Calculated properties

1. amorphous In-Zn oxide (In:Zn = 1:2), In atom (neighbours O at 2.11, 2.11, 2.14, 2.15 and 2.28 Å; nearest metal Zn at 3.05 Å; 2.43 Å from the defect) at an O vacancy (charge +2; the missing O was bonded to 2 In and 2 Zn; nearest metals In at 2.4 Å, In at 2.4 Å, Zn at 2.5 Å, Zn at 2.5 Å and Zn at 2.8 Å): r2SCAN ΔSCF (remark: not checked against measurements; a learned potential made the glass; includes a lasting rearrangement of the glass; without the cell's charged background, about 0.2 eV higher per unit of positive charge) core-level In 3d binding-energy shift (relative to its element's mean in the defect-free film) 0.35 eV
2. C₂H₄(ads) → CH₂CH(ads) + H(ads) on Al-terminated Ni₂Al₃(101̄1): optB88-vdW//rev-vdW-DF2 (remark: not checked against measurements) reaction energy (each species adsorbed separately) 0.37 eV
3. monoclinic ZrO2 [P21/c], C on O's site next to Ta on Zr's site, charge -1, on the O site with 4 Zr at 2.15 to 2.27 Å, atom: C with 1 Ta at 1.98 Å and 3 Zr at 2.18 to 2.24 Å, part of the defect: HSE06 ΔSCF on r2SCAN geometries (remark: such values missed their lab check) core-level C 1s binding-energy shift (relative to interstitial C at charge +4) -11.88 eV
4. normal spinel Al₂MgO₄, Ce-for-Al substitution: DFT-HSE06 (remark: a charge may not be stable; not checked against measurements) lowest stable charge -1 e
5. diamond (C), substitutional B adjacent to interstitial H, total magnetic moment 0 μB for q = 0 and 1 μB for q = -1: DFT-r2SCAN (remark: the pair isn't bound at some charges) mass-weighted displacement ΔQ between the charge states (0/-1) 2.47 amu^½ Å, largest displacement of an atom between the charge states (0/-1) 1.19 Å
6. nickel at the coincidence-lattice interface between the (001) faces of Cu and TiN, one solute per 0.83 nm² of interface, lattice-matched at 13:9 surface cells with a 33.7° twist, mismatch strain of 1.5% and 1.5% taken up by TiN: RPBE (remark: the same calculation in r2SCAN missed its lab check; an idealized interface, with no sites tried inside the TiN) Rice-Wang change in the work of separation per solute atom (negative if embrittling) (solute on the TiN fracture surface) 1.57 eV
7. Al₇BN₈ [Cm], Bi-for-Al substitution, ordered alloy, Wyckoff position 4b, coordinated by 4 N at an average distance of 1.88 Å: DD-RSH-CAM emission width at 300 K (electron capture at charge +1) 0.66 eV
8. alpha-Al2O3 [R-3c], Nb on Al's site, net spin 1 μB at charge +1 and 2 μB at charge 0: DFT-r2SCAN (remark: such barriers missed their lab check, and real ones can be far lower) classical capture barrier from the configuration-coordinate curves (electron capture at charge +1) 0.85 eV, Marcus capture barrier (electron capture at charge +1) 0.88 eV, Marcus capture barrier (hole capture at charge 0) 1.76 eV
9. NZr [Fm3̄m], In diffusion via vacancies, on the N sublattice, in a pair with one N vacancy: RPBE on r2SCAN geometries (remark: the same calculation in r2SCAN missed its lab check) activation energy of diffusion at a fixed vacancy concentration 2.71 eV
10. a bilayer of WSSe (S-W-Se from the bottom) on WSSe (Se-W-S from the bottom) sliding from AbA BcB to AbA CaC stacking, under a vertical pressure of 1 GPa, sites lettered from the bottom, anions in capitals: r2SCAN+rVV10 (remark: not checked against measurements) lattice constant (fixed at the lone layer's) 3.237 Å, magnitude of the electrostatic potential step across a lone WSSe layer on this lattice 0.716 V, change in the electrostatic potential step (vacuum above minus below) 161.1 mV, switchable 2D polarization (half the magnitude of the change in the vertical dipole per area) 0.713 pC/m, sliding barrier 21.07 meV per unit cell, sliding barrier per area 2.323 meV/Å²
11. initially bare Co(0001), after adsorbing 14.3 H per nm², 0.63 nm² cell: rev-vdW-DF2//r2SCAN+rVV10 (remark: r2SCAN+rVV10 missed its lab check on level shifts) work function 5.19 eV, change in work function from the unmodified surface -0.05 eV
12. the reaction cyclo[CCHCHCHCH]* → cyclo[CCCHCHCH]* + H* on Rh(100): harmonic transition-state theory on r2SCAN+rVV10//rev-vdW-DF2 (remark: the same calculation in rev-vdW-DF2 missed its lab check on barriers) log10 of the forward rate constant in s⁻¹ (200 °C) 8.0, log10 of the forward rate constant in s⁻¹ (300 °C) 9.0, log10 of the forward rate constant in s⁻¹ (400 °C) 9.6, log10 of the backward rate constant in s⁻¹ (300 °C, per site at unit coverages) 8.2
13. an NbOI2-type monolayer of NbOI2, at -2% strain along the halogen-bridged axis with the other axis held, relaxed from a polar start: HSE06 on r2SCAN+rVV10 geometries (remark: not checked against measurements) theoretical band gap 1.77 eV
14. TaN [Fm-3m], free-standing 0.44 nm thick (100) film, 2 atomic layers: DFT-r2SCAN relaxed interlayer spacing (layers 1 and 2 from the top) 2.210 Å
15. GaAlAs2 (P-4m2) with Be on 3.12% of the Ga sites (3.4×10²⁰ cm⁻³), ordered alloy, periodic array of neutral dopants, at the undoped r2SCAN lattice, no spin-orbit coupling: TASK on r2SCAN geometries (remark: not checked against measurements) shift of the valence band edge on doping (aligned at the host's cores) 0.043 eV, spectral weight kept by the valence band edge 99 %, share of the valence band edge on Be 0.4 %, shift of the conduction band edge on doping (aligned at the host's cores) 0.048 eV, spectral weight kept by the conduction band edge 98 %, share of the conduction band edge on Be 0.2 %
16. amorphous In-Zn-O with In:Zn = 1:1, In atom (with a share of the trapped electrons; neighbours O at 2.12, 2.13, 2.14 and 2.24 Å; nearest metal Zn at 2.66 Å; 3.12 Å from the defect) at interstitial H (charge -1; as a hydroxyl; nearest metals In at 2.5 Å, In at 2.7 Å, In at 2.8 Å, In at 2.8 Å and In at 3.1 Å): DFT-r2SCAN (remark: not checked against measurements; a learned potential made the glass; it may ionize in a larger cell; metals trap two of the electrons, and in HSE06 such forms are almost never as stable as charge +1; without the cell's charged background, about 0.2 eV higher per unit of positive charge; with the core hole its sign may differ) initial-state In 1s binding-energy shift (relative to its element's mean in the defect-free film) 0.01 eV, initial-state In 1s binding-energy shift (relative to the same atom without the defect) 0.01 eV
17. HCHO* → HCO* + H* on Al/Cu-terminated θ-CuAl₂(101): harmonic transition-state theory on RPBE//rev-vdW-DF2 (remark: the surface itself rearranges) log10 of the backward rate constant in s⁻¹ (300 °C, per site at unit coverages) 10.9
18. P21/c HfO₂ with 3.12% of the cations replaced by Sc and 3.12% by P, stress-free, Hf₃₀ScPO₆₄ SQS supercell, one configuration: r2SCAN+rVV10 effective coordination number of Sc 6.4, mean bond length of Sc 2.145 Å, effective coordination number of Hf 6.5, mean bond length of Hf 2.118 Å, effective coordination number of P 4.0, mean bond length of P 1.555 Å
19. Nd-substituted BaZrO₃ perovskite (2 Nd replacing Ba, 1 Ba vacancy, 8-f.u. cell), most stable arrangement identified, unstressed, Pmm2 (No. 25): DD-PBE0 on r2SCAN+rVV10 geometries (remark: not checked against measurements; 4f levels left out) theoretical band gap 5.40 eV
20. pristine Re(0001) surface, reaction H2O → OH* + H* (dissociative adsorption), surface supercell of 1.05 nm²: r2SCAN+rVV10 zero-point correction to the activation barrier (from the adsorbed state) -0.19 eV, zero-point correction to the transition-state energy (relative to the separated reactants) -0.11 eV, zero-point correction to the adsorption energy before reaction 0.08 eV, zero-point correction to the reaction energy (from the separated reactants to the product) -0.02 eV
21. AsGa, N-for-As substitution adjacent to a Si-for-As substitution, charge -1, Cs symmetry, atom: the defect's Si, with 4 Ga as neighbours: DFT-r2SCAN on-site force constant (stiffest axis, with all other atoms held) 13.1 eV/Å², on-site force constant (middle axis, with all other atoms held) 12.0 eV/Å², on-site force constant (softest axis, with all other atoms held) 11.6 eV/Å²
22. SiH₃Cl adsorbed on the Si-terminated NbSi₂(101̄2) surface pre-covered by 6.5 Br nm⁻², A = 1.53 nm²: rev-vdW-DF2 (remark: a rough estimate, and no saddle; the path's top lies elsewhere) energy to press the molecule through the layer, relative to the gas 0.56 eV
23. (100) silicon substrate, originally bare with buckled dimers in a p(2×2) pattern, that has taken up 1.7 × 10¹⁴ HBr/cm², recoil ejection of SiBr from the surface, COM kick to SiBr along the outward normal, E_recoil = 18.89 eV, 3 Si-Si bonds to slab, group's Si at depth 2.08 Å from topmost atom, A_cell = 1.18 nm², T = 0 K, one run: r2SCAN molecular dynamics rise of the SiBr (at 72.46 fs) 3.53 Å, rise of the SiBr (at 84.42 fs) 4.02 Å, rise of the SiBr (at 96.98 fs) 4.52 Å, rise of the SiBr (at 110.08 fs) 5.03 Å, rise of the SiBr (at 123.28 fs) 5.54 Å
24. amorphous Ga-Zn-O with Ga:Zn = 2:1, O atom (bonded to 2 Ga; 2.91 Å from the defect) at an O vacancy with two H 3.4 and 5.8 Å away (charge +2; as one H on metal and a hydroxyl; the missing O was bonded to 2 Ga and 1 Zn; the metals nearest to the vacant site are Ga at 1.7 Å, Ga at 2.0 Å, Zn at 2.2 Å, Ga at 3.3 Å and Zn at 3.4 Å): DFT-r2SCAN (remark: not checked against measurements; a learned potential made the glass; includes a lasting rearrangement of the glass; without the cell's charged background, about 0.2 eV higher per unit of positive charge; with the core hole its sign may differ) initial-state O 1s binding-energy shift (relative to its element's mean in the defect-free film) -0.44 eV, initial-state O 1s binding-energy shift (relative to the same atom without the defect) -0.45 eV